We ran HISS on interstitial H near the monoclinic ZrO2(001)/amorphous SiO2 interface (0.7 Å into the amorphous SiO2 from interface 1, bonded to 1 O at charge +1, bonded to 1 Si at charge -1) (remark: one site in one model; shallow levels aren't counted; its depth differs with its charge) and found that its thermodynamically stable charge state at EF = E_VBM of monoclinic ZrO2 is 1 e and its q_stable (EF at CBM of m-ZrO2) is -1 e.